Formula & Space group & Case & Functional & Result & experimental value \\
\hline
Pd2AgGa & P4/mmm & (110) surface, 6.2 Å film & DFT-r2SCAN & work function 4.52 eV & - \\
Al$_6$GaAs$_6$Sb & #160 & neutral As vacancy (VAs) (site 1 of 6), supercell size: 42 atoms & DFT-r2SCAN & mean outward shift of the defect site's first shell of neighbours -0.313 Å; largest shift of a host atom 0.347 Å & - \\
Sc3As2Se & C2/m & - & HSEsol & density of states within about 0.4 eV of the Fermi level 0.244 states/eV per atom & - \\
purple gold (AuAl$_2$) & - & (311)-oriented surface, d$_{slab}$ = 5.4 Å & DFT-HSE06 & calculated band gap 0.00 eV & bulk AuAl2 (Fm-3m): band gap = 0 eV (a metal, no gap) \\